DFT results

Within r²SCAN, Y2CoOs3Si4 (P42/nnm) is found to have a theoretical density of 9.43 g cm⁻³, an energy relative to competing phases of 1 meV/atom, a cohesion energy of 6.38 eV per atom and an electronic DOS g(EF) of 0.46 per eV per atom. Within r²SCAN+rVV10, SnIr2Te2S (Pc) is found to have a theoretical density of 10.67 g cm⁻³, an energy relative to competing phases of -4 meV/atom and a cohesion energy of 4.85 eV per atom. the iridium silicide Ir2Si (P6_3/mmc) (non-spin-polarized) was studied in r²SCAN, where its theoretical density equals 16.81 g cm⁻³, its cohesion energy equals 6.62 eV per atom and its electronic DOS g(EF) equals 0.506 per eV per atom. When Ir2Si (Pnma) is measured, the density is 17.066 g/cm³ (X-ray). Within r²SCAN+rVV10, the calcium bismuth sulfide CaBi6S9 (P-31m) is found to have a theoretical density of 5.99 g cm⁻³, an energy relative to competing phases of 118 meV/atom, a cohesion energy of 3.39 eV per atom and an electronic DOS g(EF) of 0.33 per eV per atom. Within r²SCAN, CsNb12C6O6 (P-31m) is found to have a theoretical density of 6.25 g cm⁻³, a cohesion energy of 7.07 eV per atom and an electronic DOS g(EF) of 0.224 per eV per atom. Within r²SCAN+rVV10, LiDyO2 (R-3m) is found to have a theoretical density of 6.94 g cm⁻³ and an energy relative to competing phases of 100 meV/atom. Within r²SCAN, beta-cristobalite-like CO2 is found to have a theoretical density of 3.22 g cm⁻³, an energy relative to competing phases of 412 meV/atom and a cohesion energy of 5.38 eV per atom. In the lab, CO2 (solid, Pa-3) shows a density of 1.563 g/cm³ (dry ice). BeAl2O4 (Pmma) was studied in r²SCAN, where its theoretical density equals 3.69 g cm⁻³, its energy relative to competing phases equals 78 meV/atom and its cohesion energy equals 6.35 eV per atom. Measurements on BeAl2O4 (chrysoberyl, Pnma) find a density of 3.71 g/cm³ (single crystal, specific gravity). GeO2 (R-3m) (non-spin-polarized) was studied in r²SCAN+rVV10, where its theoretical density equals 5.41 g cm⁻³ and its cohesion energy equals 4.97 eV per atom. Experiment gives GeO2 (phase not stated) a cohesive energy of 5.01 eV per atom (heats of formation). Experiment gives GeO2 (tetragonal, P42/mnm) a density of 6.24 g/cm³. CaTe (P63/mmc) was studied in r²SCAN, where its theoretical density equals 4.24 g cm⁻³, its energy relative to competing phases equals 40 meV/atom and its cohesion energy equals 4.06 eV per atom. When CaTe (B1, Fm-3m) is measured, the density is 4.33 g/cm³. When CaTe (Fm-3m) is measured, the cohesive energy is 662 kJ/mol (heats of formation). Sr3Mg4Si4 (I4/mmm) was studied in r²SCAN, where its theoretical density equals 2.93 g cm⁻³, its energy relative to competing phases equals 6 meV/atom, its cohesion energy equals 3.24 eV per atom and its electronic DOS g(EF) equals 0.07 per eV per atom. CrB-type SrGe (Cmcm) was studied in r²SCAN, where its theoretical density equals 4.62 g cm⁻³, its energy relative to competing phases equals -47 meV/atom, its cohesion energy equals 3.56 eV per atom and its electronic DOS g(EF) equals 0.26 per eV per atom. RhGeP (P21/c) was studied in r²SCAN, where its theoretical density equals 7.27 g cm⁻³, its cohesion energy equals 4.74 eV per atom and its electronic DOS g(EF) equals 0.205 per eV per atom. alpha-PbBiVO5 was studied in r²SCAN, where its theoretical density equals 7.03 g cm⁻³, its energy relative to competing phases equals -9 meV/atom and its cohesion energy equals 4.94 eV per atom. Within r²SCAN, LiMgTiSbO6 (R3) is found to have a theoretical density of 4.62 g cm⁻³, an energy relative to competing phases of 28 meV/atom and a cohesion energy of 5.28 eV per atom. TiTa3S6 (P63/mcm) was studied in r²SCAN+rVV10, where its theoretical density equals 7.32 g cm⁻³, its energy relative to competing phases equals -31 meV/atom, its cohesion energy equals 6.27 eV per atom and its electronic DOS g(EF) equals 0.09 per eV per atom. Within r²SCAN+rVV10, Rb2BaSi2Te2O12 (R-3) is found to have a theoretical density of 5.01 g cm⁻³, an energy relative to competing phases of 69 meV/atom and a cohesion energy of 4.91 eV per atom. Co2FeSi (Fm-3m) was studied in r²SCAN, where its theoretical density equals 7.63 g cm⁻³, its energy relative to competing phases equals -54 meV/atom, its cohesion energy equals 5.11 eV per atom and its electronic DOS g(EF) equals 0.17 per eV per atom. Within r²SCAN, the tantalum gold carbide Ta4Au4C3 (R-3m) is found to have a theoretical density of 16.28 g cm⁻³, an energy relative to competing phases of 4 meV/atom, a cohesion energy of 6.67 eV per atom and an electronic DOS g(EF) of 0.29 per eV per atom. Within r²SCAN, the lithium magnesium gallium telluride Li2Mg5Ga4Te12 (I-4) is found to have a theoretical density of 4.38 g cm⁻³, an energy relative to competing phases of 12 meV/atom and a cohesion energy of 2.99 eV per atom. the hafnium telluride HfTe3 (P2_1/m) was studied in r²SCAN+D4, where its theoretical density equals 7.90 g cm⁻³, its energy relative to competing phases equals 22 meV/atom and its electronic DOS g(EF) equals 0.31 per eV per atom. Within r²SCAN0, the strontium calcium gold oxide Sr8Ca7AuO16 (C2/m) is found to have a theoretical density of 4.81 g cm⁻³. Within r²SCAN, the indium gallium aluminum oxide In2GaAlO6 (P-6m2) is found to have a theoretical density of 6.27 g cm⁻³, an energy relative to competing phases of 19 meV/atom and a cohesion energy of 5.08 eV per atom. the hafnium tantalum tungsten carbide Hf2TaWC4 (P6_3/mmc) was studied in r²SCAN, where its theoretical density equals 13.95 g cm⁻³, its cohesion energy equals 8.16 eV per atom and its electronic DOS g(EF) equals 0.226 per eV per atom. Within r²SCAN+rVV10, ScIrAl2 intermetallic (Fm-3m) is found to have a theoretical density of 7.93 g cm⁻³, an energy relative to competing phases of 202 meV/atom, a cohesion energy of 5.58 eV per atom and an electronic DOS g(EF) of 0.36 per eV per atom. Within r²SCAN+U, the iron chromium oxide FeCr2O4 (Cmcm) is found to have a theoretical density of 5.54 g cm⁻³ and an energy relative to competing phases of 117 meV/atom. When FeCr2O4 (spinel, Fd-3m) is measured, the density is 4.9 g/cm³. Within r²SCAN, SiB2S (I-42d) is found to have a theoretical density of 2.81 g cm⁻³, an energy relative to competing phases of 325 meV/atom and a cohesion energy of 5.05 eV per atom. Within r²SCAN, the titanium tungsten nitride Ti25W5N29 (P4/m) is found to have a theoretical density of 7.33 g cm⁻³, a cohesion energy of 6.67 eV per atom and an electronic DOS g(EF) of 0.399 per eV per atom. Within r²SCAN, Pb2GeO6 (P4_2/mnm) is found to have a theoretical density of 8.71 g cm⁻³, an energy relative to competing phases of 62 meV/atom and a cohesion energy of 4.15 eV per atom. Nb6BiTe (P4/nmm) was studied in r²SCAN, where its theoretical density equals 8.68 g cm⁻³, its energy relative to competing phases equals 18 meV/atom, its cohesion energy equals 5.50 eV per atom and its electronic DOS g(EF) equals 0.72 per eV per atom. ZrRuTe (F-43m) was studied in r²SCAN+rVV10, where its theoretical density equals 8.61 g cm⁻³, its energy relative to competing phases equals -61 meV/atom and its cohesion energy equals 5.89 eV per atom. the lanthanum aluminum nitride LaAlN2 (P2_1/c) was studied in r²SCAN, where its theoretical density equals 5.46 g cm⁻³ and its cohesion energy equals 5.81 eV per atom.